In-Ga-Zn oxide (amorphous, 1:4:1 metal atomic ratio), O atom (bonded to 2 In and 2 Zn; to 2 In and 1 Zn without the defect; 3.49 Å from the defect) at interstitial H (charge -1; as a hydroxyl; nearest metals Zn at 2.7 Å, In at 2.7 Å, In at 3.1 Å, Zn at 3.2 Å and Ga at 3.3 Å) by LAK on r2SCAN geometries (remark: such values missed their lab check; a learned potential made the glass; metals trap two of the electrons, and in HSE06 such forms are almost never as stable as charge +1) → nuclear quadrupole coupling constant C_Q of ¹⁷O 1.68 MHz
amorphous Ga-Zn oxide (Ga:Zn = 2:1), O atom (bonded to 2 Ga and 1 Zn; 3.67 Å from the defect) at an O vacancy holding two H (charge +2; as one H on metal and a hydroxyl; the missing O was bonded to 2 Ga and 1 Zn; nearest metals Ga at 1.8 Å, Ga at 1.9 Å, Zn at 3.2 Å, Ga at 3.4 Å and Ga at 3.5 Å) by r²SCAN (remark: such values missed their lab check; a learned potential made the glass) → nuclear quadrupole coupling constant C_Q of ¹⁷O 5.33 MHz, quadrupole asymmetry parameter η 0.44
amorphous In-Zn oxide (In:Zn = 1:1), O atom (bonded to 2 In and 2 Zn; to 4 Zn without the defect; 1.55 Å from the defect) at an O vacancy with one H 4.2 Å away (charge +1; as H on metal; the missing O was bonded to 3 In and 1 Zn; the metals nearest to the vacant site are In at 2.0 Å, In at 2.3 Å, In at 2.5 Å, Zn at 2.6 Å and Zn at 2.6 Å) by LAK on r2SCAN geometries (remark: such values missed their lab check; a learned potential made the glass) → nuclear quadrupole coupling constant C_Q of ¹⁷O -1.80 MHz
non-crystalline Ga-Zn oxide of metal composition Ga:Zn = 1:1, O atom (bonded to 2 Ga and 1 Zn; 3.60 Å from the defect) at interstitial H (charge -1; as a hydroxyl; nearest metals Zn at 2.4 Å, Zn at 2.5 Å, Ga at 2.6 Å, Ga at 2.8 Å and Zn at 3.0 Å) by HSE06 on r2SCAN geometries (remark: such values missed their lab check; a learned potential made the glass; metals trap two of the electrons; includes a lasting rearrangement of the glass) → nuclear quadrupole coupling constant C_Q of ¹⁷O -4.42 MHz
amorphous Ga-Zn oxide (Ga:Zn = 5:1), O atom (bonded to 3 Ga at 1.85 to 1.89 Å) (the 4th highest in coupling of 4 such), defect-free, quenched sample 8 by LAK on r2SCAN geometries (remark: such values missed their lab check; a learned potential made the glass) → nuclear quadrupole coupling constant C_Q of ¹⁷O 3.87 MHz
non-crystalline Ga-Zn oxide of metal composition Ga:Zn = 1:5, O atom (bonded to 4 Zn; 3.22 Å from the defect) at an O vacancy holding one H (charge +1; as H on metal; the missing O was bonded to 1 Ga and 3 Zn; nearest metals Ga at 1.8 Å, Zn at 2.0 Å, Zn at 2.5 Å, Zn at 2.7 Å and Ga at 3.2 Å) by LAK on r2SCAN geometries (remark: such values missed their lab check; a learned potential made the glass) → nuclear quadrupole coupling constant C_Q of ¹⁷O -2.34 MHz
In-Ga-Zn oxide (amorphous, 3:2:1 metal atomic ratio), O atom (bonded to 2 Ga and 1 Zn; 3.22 Å from the defect) at an O vacancy (charge 0; the missing O was bonded to 1 In, 1 Ga and 1 Zn; nearest metals Zn at 1.5 Å, Ga at 1.7 Å, In at 2.5 Å, In at 3.1 Å and Ga at 3.4 Å) by LAK on r2SCAN geometries (remark: such values missed their lab check; a learned potential made the glass) → nuclear quadrupole coupling constant C_Q of ¹⁷O 3.88 MHz
In-Ga-Zn oxide (amorphous, 3:1:1 metal atomic ratio), O atom (bonded to 2 In and 1 Ga; 2.15 Å from the defect) at interstitial H (charge -1; as H on metal; nearest metals In at 1.8 Å, In at 1.9 Å, In at 3.1 Å, In at 3.3 Å and Ga at 3.4 Å) by r²SCAN (remark: such values missed their lab check; a learned potential made the glass; usually not the lowest form at this charge) → nuclear quadrupole coupling constant C_Q of ¹⁷O 4.30 MHz, quadrupole asymmetry parameter η 0.34
non-crystalline In-Ga oxide of metal composition In:Ga = 2:1, O atom (bonded to 2 In and 2 Ga; 3.32 Å from the defect) at an O vacancy (charge +2; the missing O was bonded to 2 In and 1 Ga; nearest metals Ga at 2.6 Å, In at 2.6 Å, In at 2.8 Å, In at 3.2 Å and In at 3.4 Å) by LAK on r2SCAN geometries (remark: such values missed their lab check; a learned potential made the glass; includes a lasting rearrangement of the glass) → nuclear quadrupole coupling constant C_Q of ¹⁷O -2.12 MHz
non-crystalline In-Ga oxide of metal composition In:Ga = 1:2, O atom (bonded to 2 In and 1 Ga at 1.84 to 2.09 Å), melt-quench model no. 3, without defects by r2SCAN with semicore states (remark: such values missed their lab check; a learned potential made the glass) → nuclear quadrupole coupling constant C_Q of ¹⁷O 4.95 MHz
non-crystalline In-Ga oxide of metal composition In:Ga = 1:5, O atom (bonded to 1 In and 2 Ga; 3.86 Å from the defect) at an O vacancy holding two H (charge +2; as one H on metal and a hydroxyl; the missing O was bonded to 1 In and 2 Ga; nearest metals Ga at 1.8 Å, Ga at 1.9 Å, In at 2.3 Å, Ga at 3.1 Å and Ga at 3.3 Å) by HSE06 on r2SCAN geometries (remark: such values missed their lab check; a learned potential made the glass) → nuclear quadrupole coupling constant C_Q of ¹⁷O 6.54 MHz
non-crystalline In-Zn oxide of metal composition In:Zn = 2:1, O atom (bonded to 4 In at 2.12 to 2.21 Å), melt-quench model no. 3, without defects by LAK on r2SCAN geometries (remark: such values missed their lab check; a learned potential made the glass) → nuclear quadrupole coupling constant C_Q of ¹⁷O 1.76 MHz
In-Ga-Zn oxide (amorphous, 1:2:1 metal atomic ratio), O atom (bonded to 1 Ga and 3 Zn; 3.15 Å from the defect) at an O vacancy (charge +2; the missing O was bonded to 2 Ga and 1 Zn; nearest metals Ga at 1.9 Å, Zn at 2.3 Å, Ga at 2.6 Å, Zn at 3.2 Å and Zn at 3.2 Å) by LAK on r2SCAN geometries (remark: such values missed their lab check; a learned potential made the glass; the sign means little, as η is near 1) → nuclear quadrupole coupling constant C_Q of ¹⁷O -2.64 MHz
non-crystalline In-Ga oxide of metal composition In:Ga = 3:1, O atom (bonded to 3 In and 1 Ga at 1.85 to 2.52 Å), melt-quench model no. 7, without defects by LAK on r2SCAN geometries (remark: such values missed their lab check; a learned potential made the glass; the sign means little, as η is near 1) → nuclear quadrupole coupling constant C_Q of ¹⁷O 3.03 MHz
Ga2O3 with an amorphous structure, O atom (bonded to 3 Ga; 3.76 Å from the defect) at an O vacancy (charge +2; the missing O was bonded to 3 Ga; nearest metals Ga at 1.7 Å, Ga at 2.1 Å, Ga at 2.8 Å, Ga at 3.1 Å and Ga at 3.6 Å) by LAK on r2SCAN geometries (remark: such values missed their lab check; a learned potential made the glass; includes a lasting rearrangement of the glass) → nuclear quadrupole coupling constant C_Q of ¹⁷O 4.78 MHz
non-crystalline In-Zn oxide of metal composition In:Zn = 1:5, O atom (bonded to 3 Zn at 1.88 to 1.94 Å), melt-quench model no. 6, without defects by LAK on r2SCAN geometries (remark: such values missed their lab check; a learned potential made the glass; the sign means little, as η is near 1) → nuclear quadrupole coupling constant C_Q of ¹⁷O -2.54 MHz